Compound & Space group & System & Theory & Remark & Result & observed \\
\hline
Mg6RhIn2 & P31m & neutral In vacancy, 54-atom cell & HISS & - & D(E) averaged from about 0.4 eV below to about 0.4 eV above E$_{F}$ 0.310 states/eV per atom & - \\
Zr$_{4}$Rh$_{4}$SbAs$_{3}$ & P-43m, cubic & - & DFT (LDA) & - & m$_{e}$* 0.32 m_e & - \\
MgCu5 & R32 & (10-10) surface, 7.8 Å film & DFT-HSE06 & - & E$_{vac}$ − E$_{F}$ 3.95 eV & - \\
ZrSn$_{2}$Se$_{6}$ & P-3m1, trigonal & P$_\text{Se}$ (site 3 of 3), 1 out of 24 & rVV10 & - & calculated HOMO-LUMO energy gap ΔE$_{HL}$ 0.000 eV & - \\
PtSnTa$_{2}$Se$_{8}$ & P3m1, trigonal & Va$_\text{Ta}$[0] (site 1 of 2), 36 atoms per supercell & rev-vdW-DF2 & - & D(E) averaged from about 0.4 eV below to about 0.4 eV above E$_{F}$ 0.369 states/eV per atom & - \\
CaSn$_{2}$Te$_{3}$ (100) & Immm, orthorhombic & slab thickness = 11.2 Å & HSE03 & - & calculated min. direct gap 0.553 eV & - \\
In$_{5}$Ga$_{2}$As$_{7}$ & R3m, rhombohedral & Va$_\text{As}$[0] (site 3 of 7), 42 atoms per supercell & DFT-PBEsol & doubtful: it relaxed to a cell whose proportions differ from the given one's by over 8% & calculated HOMO-LUMO energy gap ΔE$_{HL}$ 0.000 eV & - \\
CuTe$_{2}$Se$_{2}$ & C2/c, monoclinic & - & DFT-PBEsol & - & heat of formation 0.00 eV/atom & - \\
Cr$_{3}$Pt$_{5}$ & Cmmm, orthorhombic & - & DFT-HSE06 & - & calculated VBM–CBM gap 0.00 eV & - \\
In5Sn & R32 & - & DFT-PBEsol & - & softest optical mode frequency at q = 0 (negative if unstable) 36.33 cm-1 & - \\
CaRhP (110) & I4$_{1}$md, tetragonal & slab thickness = 10.2 Å & DFT-HSE06 & - & D(E) averaged from about 0.2 eV below to about 0.2 eV above E$_{F}$ 0.235 states/eV per atom & - \\
NiAg$_{11}$Sn$_{4}$ & Pmm2, orthorhombic & In$_\text{Ag}$ (site 1 of 7), 1 out of 22 & PET-MAD-S 1.6 (machine-learned potential) & - & substitution energy E$_{sub}$ 0.29 eV & - \\
NiMoO4 & Cmcm & (110) surface, 9.4 Å film & PBEsol+DMFT & - & maximum PM-phase persistent d-shell moment 1.797 Bohr magnetons; largest instantaneous d-shell magnetic moment 1.859 Bohr magnetons & - \\
barite-type TlO$_{4}$Cl & - & - & DFT (LDA) & doubtful: it includes the strain energy of another functional's geometry & heat of formation -0.53 eV/atom & formation enthalpy -138 kJ/mol (orthorhombic, 298 K) \\
Ta$_{5}$VC$_{3}$ & P3m1, trigonal & - & MS1 & - & D(E) averaged from about 0.4 eV below to about 0.4 eV above E$_{F}$ 0.318 states/eV per atom & - \\
YNi$_{2}$In (10-10) & P6$_{3}$/mmc, hexagonal & slab thickness = 7.5 Å & DFT-r2SCAN & - & D(E) averaged from about 0.2 eV below to about 0.2 eV above E$_{F}$ 0.687 states/eV per atom & - \\